Calculated properties

At the r²SCAN+rVV10 level, Rb2TlSb in P21/m shows a ΔH$_f$ of -0.4 eV atom⁻¹. At the r²SCAN+rVV10 level, Cs$_2$ReCl$_6$ in Fm$\bar{3}$m shows a ΔH$_f$ of -1.7 eV atom⁻¹. At the r²SCAN level, Ce$_4$RuPt$_3$ in Pmm2 shows a ΔH$_f$ of -1.0 eV atom⁻¹. At the r²SCAN level, Ca$_2$PtAu$_2$ in C2/m shows a ΔH$_f$ of -0.8 eV atom⁻¹. According to r²SCAN+rVV10, Tl$_3$Tb$_2$BiSe$_6$ in C2/m has a ΔH$_f$ of -1.2 eV atom⁻¹. According to r²SCAN+U+rVV10, CoF$_3$ in C2/m has a ΔH$_f$ of -2.0 eV atom⁻¹. Experiment gives CoF3 (R-3c) a formation enthalpy of -187 kcal/mol (single crystal, 298 K). According to r²SCAN, ZnGa$_2$Al$_2$ in Ibam has a ΔH$_f$ of 0.1 eV atom⁻¹. At the r²SCAN level, Nb$_2$CuSi$_2$ in C2/m shows a ΔH$_f$ of -0.5 eV atom⁻¹. According to r²SCAN+U, CoP$_2$O$_7$ in P$\bar{1}$ has a ΔH$_f$ of -1.9 eV atom⁻¹. According to r²SCAN, RbKMgH$_4$ in Cmcm has a ΔH$_f$ of -0.3 eV atom⁻¹. At the r²SCAN level, Ba$_2$Sr$_2$Mg$_3$ in R$\bar{3}$m shows a ΔH$_f$ of 0.0 eV atom⁻¹. According to r²SCAN, Ba$_2$CuZn$_2$P$_3$ in P6$_3$/mmc has a ΔH$_f$ of -0.8 eV atom⁻¹. At the r²SCAN level, ScZrRhIr in F-43m shows a ΔH$_f$ of -1.0 eV atom⁻¹. At the r²SCAN level, PdCu$_2$Zn$_8$ in Imm2 shows a ΔH$_f$ of -0.1 eV atom⁻¹. According to r²SCAN, V12RhGa3 in Pmmm has a ΔH$_f$ of -0.3 eV atom⁻¹. At the r²SCAN level, ScInGa$_2$ in P4/mmm shows a ΔH$_f$ of -0.4 eV atom⁻¹. At the r²SCAN level, Mg$_3$AuGa$_3$Ge$_2$ in P$\bar{6}$2m shows a ΔH$_f$ of -0.2 eV atom⁻¹. According to r²SCAN, MgNbZnIn in Pmmm has a ΔH$_f$ of -0.1 eV atom⁻¹. At the r²SCAN+rVV10 level, Y$_4$GeSb$_2$Se in P2/m shows a ΔH$_f$ of -1.5 eV atom⁻¹. At the r²SCAN level, TaPtCu in P$\bar{6}$m2 shows a ΔH$_f$ of -0.4 eV atom⁻¹. At the r²SCAN level, ZnGa$_2$Al$_4$ in R$\bar{3}$m shows a ΔH$_f$ of 0.1 eV atom⁻¹. According to r²SCAN+U, NiCmO$_3$ in Pnma has a ΔH$_f$ of -2.4 eV atom⁻¹. At the r²SCAN level, TiCu$_4$ZnIn$_2$ in P4/mmm shows a ΔH$_f$ of -0.1 eV atom⁻¹. According to r²SCAN, Sr$_2$MgReO$_6$ in C2/m has a ΔH$_f$ of -2.7 eV atom⁻¹.